Compound	Symmetry	Case	Theory	Remark	Result
Fe3Ni2Pt4	C2/m	-	r2SCAN+SOC	-	orbital moments (spins along [3 0 −1], Ni) 0.034 μB; orbital moments (spins along b, Ni) 0.024 μB
Pm-3m RbGeI3(100) on P3121 BaZnO2(01-12)	-	-	r2SCAN+rVV10	-	work of separation 1.26 J/m²; interface dipole 2.89 eV
ω-tungsten diboride	-	-	r2SCAN+SOC	The undoped crystal's own electrons and holes change the coefficient by 10 μV/K or more up to 10²¹ per cm³ at 300 K, up to 10²¹ at 600 K and up to 10²¹ at 900 K, and the second set's often at heavier doping and lower temperature too. Those values, of which some even have their sign reversed, hang on the overlap, and on giving electrons and holes the same relaxation time. r2SCAN can close a real gap	undoped Seebeck coefficient (c, 300 K) -3 μV/K; undoped Seebeck coefficient (c, 600 K) -6 μV/K
BiFe(BO3)2	R-3	-	r2SCAN+SOC	-	orbital moments (spins along [0.10 1 0.26], Fe) 0.015 μB; orbital moments (spins along [−0.05 1 −0.36], Fe) 0.016 μB
VF3	C2/c	-	r2SCAN+SOC	-	magnetic anisotropy constant 0.16 MJ/m³; magnetic anisotropy energy 0.051 meV per magnetic atom; magnetic anisotropy field 0.88 T; magnetic hardness parameter 0.97; bound on the energy product 43 kJ/m³
tetragonal Zr3MnRh2 intermetallic	P4/mmm, tetragonal	-	r²SCAN	-	Neel temperature 1020 K; fastest magnon speed 31 km/s; slowest magnon speed 22 km/s
tetragonal zinc hafnium nitride ZnHfN2	I41/amd, tetragonal	free carriers (electrons)	HSE06+SOC	-	highest power factor over relaxation time (with a coefficient of at least 100 microvolt per K, 300 K) 4.3 ×10¹⁰ W/(m K² s)
La4YN4	C2/m	-	r²SCAN	-	magnetic moment 0.00 μB per atom